Calculated properties

V(110) bonded to rock salt-structured HfN(001) / r2SCAN+rVV10 / work of separation: 3.91 J/m² / work of adhesion (at most twice the metal's surface energy): 3.91 J/m² / contact angle: 70 degrees / spacing: 2.23 Å
I4/mmm Mn2Au(110) on R-3m KDyS2(0001) / r2SCAN+rVV10 with HSE06 band edges (remark: this method failed a lab check: a barrier's change between two metals on one substrate; 4f levels left out) / electron barrier: 2.90 eV / hole barrier: 0.26 eV
Pmmn Cu3Al(100) on I41/amd Sn(100) / r2SCAN+rVV10 / work of separation: 1.75 J/m² / shortest distance across: 2.61 Å / contact potential: 0.89 eV
AlGaAs₂(001) contacted by Mg / r2SCAN with HSE06 band edges (remark: this method failed a lab check: a barrier's change between two contacts on one III–V crystal; this method failed a lab check: a barrier's change between two nitrides or other such compounds on Si or Ge) / electron barrier: 0.90 eV / hole barrier: 0.84 eV
Mn₃Ga(100) grown on cubic LaAlO₃(100) / r2SCAN+rVV10 / shortest distance across: 2.06 Å / interface dipole: 1.45 eV
Im-3m Mo(110) on P63/mmc MoS2(0001) / r2SCAN+rVV10 (remark: this method failed a lab check: work of separation) / work of separation: 1.67 J/m²
AlN(101̄0) grown on ferroelectric orthorhombic HfO₂(100) / r2SCAN+rVV10 / work of separation: 2.35 J/m² / shortest distance across: 1.79 Å / interface dipole: -0.60 eV
Mg substituting for Ga at the Pd(001)/GaN(0001) interface, 1.42×10¹⁴ cm⁻² / DFT-r2SCAN (remark: the reference site may not be converged; a lone dopant may differ; an idealized interface; this method failed its lab check on Si and Ge) / segregation energy (from the interior of GaN): -0.89 eV
F-43m InAs(100) on F-43m InP(100), fit 2 / DFT-HSE06 / valence offset (film less substrate): 0.39 eV
AlInAs₂(100) [zincblende (110)] with a Ta₃B₂(100) overlayer / r2SCAN+rVV10 with HSE06 band edges (remark: this method failed a lab check: a barrier's change between two metals on one substrate) / electron barrier: 0.39 eV / hole barrier: 1.01 eV
FeNi₃(110) grown on ZrTe₂(0001) / r2SCAN+rVV10 / work of separation: 1.72 J/m² / shortest distance across: 2.50 Å / contact potential: -0.59 eV
CuScS₂(112̄0)/CuRhO₂(011̄2) heterointerface / r2SCAN+rVV10 with HSE06 band edges / valence offset (film less substrate): 0.38 eV / conduction offset (film less substrate): -0.06 eV